Calculations on Ca2Pt5AuAl4 (Cmmm) (-0.75% uniaxial strain along [001]) with HSE12 yield a calculated band-gap energy of 0.00 eV.
Calculations on CaZn3O4 (Amm2, no. 38) with r2SCAN+D3(BJ) yield a calculated band-gap energy of 1.64 eV.
Calculations on D019 WCo3 (P63/mmc) (+3% biaxial strain in the (10-10) plane) with r2SCAN+rVV10 yield a calculated band-gap energy of 0.00 eV.
Calculations on PbZnO2 (Pnma, no. 62) (at a pressure of 8 GPa) with vdW-DF3-opt2 yield a calculated band-gap energy of 1.56 eV.
With HSE06, we obtain for GaAl3As3Sb (P3m1, no. 156) (+2.4% biaxial (0001) strain at constant perpendicular cell length) a calculated band-gap energy of 0.73 eV.
With HSE06, we obtain for Sc3Al2N5 (Immm, no. 71) a calculated band-gap energy of 1.65 eV.
With HISS+SOC, we obtain for In2AlGaB2N6 (P1, no. 1) (at a pressure of 3 GPa) a calculated band-gap energy of 3.61 eV.
With HSE06+D3(BJ), we obtain for ZrS2 (zirconium disulfide) (R-3m, no. 166) (biaxial ε_∥ = -2%, (0001) plane) a calculated band-gap energy of 1.50 eV. Experimentally, ZrS2 (P-3m1) has a band gap of 1.68 eV (n-type).